Simulation summary

- a shorted capacitor of wurtzite GaN (0001) between N-ended VN(111) electrodes, 8 cation planes thick, rock-salt VN strained to fit the film, abrupt single-domain model, planes counted from the interface that the polarization points away from: r2SCAN+rVV10 (remark: not checked against measurements; an electrode reconstructed) average Bader charge of the cations in cation plane 7 1.62 e, average Bader charge of the cations in cation plane 8 1.66 e
- polar Pca2_1 HfO2(001) slab between the Ti faces of two TiN(111) electrodes shorted together, 8 cation planes thick, rock-salt TiN strained to fit the film, abrupt single-domain model, polarization counted from cubic fluorite, with 1/2 O added for each outermost cation at its top interface, polarized away from the top interface, planes counted from the interface that the polarization points away from: r2SCAN+rVV10 (remark: not checked against measurements) average Bader charge of the cations in cation plane 7 2.64 e, average Bader charge of the cations in cation plane 8 1.88 e